{"formula": "bilayer of boron phosphide on WSSe (S-W-Se from the bottom) midway between AbA Ba and AbA Cb stacking", "case": "stacking listed bottom to top, anions in uppercase, layers strained to a common in-plane lattice constant", "xc": "HSE06-D3(BJ) on r2SCAN+rVV10 geometries", "remark": "not checked against measurements; sensitive to the layer spacing, which this method didn't relax", "relative energy with respect to AbA Ba stacking [meV per unit cell]": -4.39}